| crystal | space group | method | energy of formation [eV/atom] |
|---|---|---|---|
| EuMg2Au2 | I4/mmm | PBEsol | -0.6 |
| hafnium tin platinum selenide (HfSn2PtSe8) | P2/m | rev-vdW-DF2 | -0.6 |
| Sc-Zr-Cd compound Sc4ZrCd5 | P4/mmm | BEEF-vdW | -0.2 |
| niobium gallium fluoride (NbGaF3) | Pm-3m | PET-MAD-S 1.6 (machine-learned potential) | -1.8 |
| La2Ir4GePb3 | P-4m2 | r2SCAN | -0.4 |
| Zr-Pd-In compound ZrPd5In | P4/mmm | r2SCAN | -0.7 |
| Ba3O6Se | R-3 | HSE06 | -2.1 |
| AsCdGe2HgP3 | P1 | MACE-MPA-0 (machine-learned potential) | 0.0 |